Simulation summary

AgBi (Cmcm); rSCAN; near-Fermi-level density of states (DOS, window half-width ≈ 0.2 eV): 0.437 states/eV per atom; ⟨v_F⟩: 9.765 10⁵ m/s
lead monosulfide (Pm-3m), under 6 GPa; r²SCAN (remark: doubtful); near-Fermi-level density of states (DOS, window half-width ≈ 0.2 eV): 0.290 states/eV per atom
Ba3NiO4 (R-3c), uniaxially strained by +1% along [0001]; HSE06; calculated band gap: 3.49 eV
nickel trialuminide (Pmmm), -1.6% biaxial strain parallel to (010); LDA; near-Fermi-level density of states (DOS, window half-width ≈ 0.2 eV): 0.407 states/eV per atom; ⟨v_F⟩: 7.298 10⁵ m/s
TiSn2S2Te2Se2 (C2/m), -2% biaxial strain parallel to (100); HSE06+D3(BJ); near-Fermi-level density of states (DOS, window half-width ≈ 0.2 eV): 0.174 states/eV per atom
BaSr3O8 (Fmmm); RS-DDH; calculated min. direct gap: 5.332 eV
zinc monoselenide (R3m), +1.5% biaxial strain parallel to (0001); HSE06; lattice constant a: 4.088 angstrom; lattice constant c: 39.19 angstrom; calculated density: 5.071 g/cc; average distance from each atom to its closest neighbor: 2.474 angstrom; minimum distance from Zn to its nearest neighbors: 2.472 angstrom; maximum first-shell Zn–neighbour separation r_max: 2.490 angstrom [observed: unstrained ZnSe (F-43m): density = 5.26 g/cm³ (theoretical density)]
Mn3NbFe2 (P4/mmm); HISS; cell volume per atom: 16.6 Å³/atom
Mg3Cd3Se2Te4 (P3m1); MACE-MPA-0 (machine-learned potential); formation enthalpy: -0.78 eV/atom
CrMoSi3C5 (R3m); PBEsol; net spin moment: 0.20 μB/atom
Sn2GeSi5 (Cmm2); LAK (remark: doubtful: it includes the strain energy of another functional's geometry); formation enthalpy: 0.16 eV/atom
Si3GeC6 (Cm), uniaxially strained by +1.2% along [100]; PBEsol; optical absorption threshold at 10 per micron: 3.330 eV; power reflection coefficient at 589 nm: 26.44 %; refractive index at a wavelength of 589 nm: 3.116; k (589 nm): 0.042; refractive index at a wavelength of 193 nm: 3.567; k (193 nm): 2.218
CoNi2Zn (P4/mmm); HSE06; calculated band gap: 0.00 eV
Pb3Cd2S5 (I4/mmm); HSE06; calculated band gap: 1.17 eV
DyNiSb (F-43m); PBEsol; net spin moment: 1.65 μB/atom
C8H4N2Se2 (P21/c), on the lattice of C8H4N2S2; LDA; calculated band gap: 2.67 eV